Simulation summary

the reaction Ti(CH3CH(CH3)O)2* → Ti(CH3CH(CH3)O)(CH3C(CH3)O)* + H* on Al-terminated Al3Ti(110) was studied in harmonic transition-state theory on RPBE//rev-vdW-DF2 (remark: the barrier may be too low, as DFT didn't follow the whole path), where its log10(k1/s⁻¹), forward step, T = 200 °C equals 2.1, its log10(k1/s⁻¹), forward step, T = 300 °C equals 3.8 and its log10(k1/s⁻¹), forward step, T = 400 °C equals 5.1.
the second intermediate in Ta–O bond cleavage of TaO(OH)₂-OTaO(OH)₂ (Ta₂O₅ cluster model) by H₃PO₄ in water (3 further explicit waters, etchant at 1 mol/L, a path on which the metal first binds the new group; at this point: with the bond whole and a new group other than water on the metal) was studied in ωB97M-V/SMD//B3LYP-D4, where its Ta-O Wiberg bond order (bond to the leaving group) equals 0.44, its intrinsic atomic orbital (IAO) charge on the Ta center equals 2.01 e and its IAO charge on the leaving O equals -0.81 e.
the N + Br system (two neutral atoms in free space) (lowest-energy state found, classical scattering from the repulsive branch, as a function of c.m. collision energy) was studied in scalar-relativistic Hartree-Fock (remark: not checked against measurements), where its MTCS at 100 eV equals 2.56 Å², its MTCS at 300 eV equals 1.48 Å², its MTCS at 1000 eV equals 0.671 Å² and its MTCS at 3000 eV equals 0.293 Å².
The ligand transfer F* + AlCl(CH3)2 → Cl* + AlF(CH3)2, which hands Cl to a top Zr atom (originally bonded to 5 F and 3 O) on F-covered monoclinic ZrO₂(-111), 18.0 F atoms/nm² (1.33 nm² surface cell) was studied in RPBE//r²SCAN+rVV10 (remark: not checked against measurements; other bonds change too; the product has a lower form; the starting site has a lower form; the surface is metastable, as it has a lower form), where its ΔE (separated reactants → separated products) equals 1.29 eV and its ΔE_des of the gaseous product equals 1.04 eV.
Within r²SCAN-D4/SMD//B3LYP-D4, the wet-etch step in which aqueous F⁻ together with NH₄⁺ breaks the Si-O bond of Si(OSiH₃)₃-OH (cluster model for SiO₂) (associative mechanism, 3 additional explicit waters, preformed etchant complex at 1 mol/L) (remark: this method missed its lab check; in ωB97M-V/SMD it lies below a neighboring minimum, so is no barrier from that side; a structure keeps a stray imaginary mode) is found to have a G(TS2) − G(separated reactants) for H transfer at 25 °C of 37.8 kJ mol⁻¹.
W on In's site next to a vacancy of Ga in InGaZnO4 (space group P2/m) (Ga and Zn ordered in rows, charge +1, spin 1/2, on the In site with 6 O at a mean 2.19 Å, about C1 symmetry, nucleus: In with 6 O at 2.14 to 2.21 Å, 4.85 Å from the atom with the most spin) was studied in r²SCAN on HSE06 geometries (remark: not fully relaxed), where its ¹¹⁵In nuclear quadrupole coupling constant equals 198 MHz and its N↑ − N↓ in the atom's Voronoi cell equals 0.000 electrons.
Within PBE0-D3(BJ)//ωB97X-D3(BJ), the gas-phase dissociative electron attachment e⁻ + BEtCl2 → BCl2 + C2H5⁻ (remark: not checked against measurements) is found to have a thermodynamic threshold (T = 0 K) of 4.63 eV.
Within rev-vdW-DF2//r²SCAN+rVV10, the reaction O-H* + MoO2Cl2 → O-MoO2Cl* + HCl (first ligand exchange) on hydroxylated rutile SnO₂(110) (4.7 terminal OH nm⁻², 4.7 bridging OH nm⁻²) (1.29 nm² surface cell) (remark: r2SCAN+rVV10 missed its lab check on barriers; sensitive to the slab's thickness) is found to have an activation barrier relative to the adsorbed state of 0.64 eV, an ETS − E(separated reactants) of -0.05 eV, a backward barrier from the adsorbed products of 0.10 eV and an Ea,overall incl. desorption (largest energy increase from any state to a later one) of 0.64 eV.